When Ta2V3Cu [#166] is calculated with DFT-HSE06 (remark: without LO-TO splitting), the highest phonon wavenumber at q = 0 (without LO–TO splitting) is 346 1/cm. We ran SevenNet-0 (machine-learned potential) on In5NP4 [#160] (uniaxial strain ε = -3% along [0001]) (remark: without LO-TO splitting) and found that its highest phonon wavenumber at q = 0 (without LO–TO splitting) is 469 1/cm. When LaZrTaO6 [#163] is calculated with r2SCAN+D3(BJ)-ATM (remark: without LO-TO splitting), the highest phonon wavenumber at q = 0 (without LO–TO splitting) is 743 1/cm. When W4Nb3Mo [#8] is calculated with PET-MAD-S 1.6 (machine-learned potential) (remark: without LO-TO splitting), the highest phonon wavenumber at q = 0 (without LO–TO splitting) is 231 1/cm.